initially bare TiN(100), then modified (N replaced by O: 5.6 per nm²), recoil ejection of Ti from the surface, kick along the outward normal to the Ti atom, which has 3 Ti-N and 2 Ti-O bonds to the surface and lies 0.27 Å below the highest atom, 0.71 nm² cell at 0 K, one trajectory after a recoil of 7.839 eV by r2SCAN molecular dynamics -> force pulling the Ti back (at 109.36 fs) 0.52 eV/Å, force pulling the Ti back (at 137.43 fs) 0.31 eV/Å, force pulling the Ti back (at 171.11 fs) 0.17 eV/Å